Calculated properties

When a CuInP2Se6 monolayer isostructural with monolayer CuInP2S6 (biaxial strain: -2%, relaxed, initial structure: polar, dipole: up) is calculated with HSE06 on r2SCAN+rVV10 geometries (remark: not checked against measurements), the out-of-plane 2D polarization (positive upward) is 3.32 pC/m and the electrostatic potential step (vacuum above minus below) is 0.375 V. We ran HSE06 on r2SCAN+rVV10 geometries on a one-layer AlInSe2Te sheet isostructural with α-In2Se3, atomic layers Se-Al-Te-In-Se counted from the bottom (polar start, lower cation fourfold and upper cation sixfold coordinated, relaxed) (remark: not checked against measurements; another form is lower than the polar one) and found that its out-of-plane 2D polarization (positive upward) is -12.53 pC/m and its electrostatic potential step (vacuum above minus below) is -1.416 V.